Computed values

tetragonal pentamolybdenum trisilicide (space group I4/mcm), point defect V(Mo), molybdenum site at Wyckoff position 4b
functional: RPBE + defect scattering theory
remark: not checked against measurements
Δρ0,avg/c in the dilute limit: 41.2 μΩ cm per at.%

non-crystalline SiO2 with 4.1 surface OH groups per square nanometer, reaction O-H* + MoO2Cl2 → O-MoO2Cl* + HCl at a full inhibitor layer of acetylacetone (enol) (bound by Hacac → C5H7O2* + H*; 0.7 per nm²), 1.45 nm² supercell
functional: ωB97M-V//r²SCAN+rVV10
remark: not checked against measurements; one patch of a glass that a learned potential made; the slab has a lower form
ΔETS (vs. separated reactants): -0.23 eV
activation barrier relative to the adsorbed state: 0.71 eV
reaction energy from the separated reactants to the adsorbed products: -0.73 eV
ΔE, separated reactants → separated products: -0.29 eV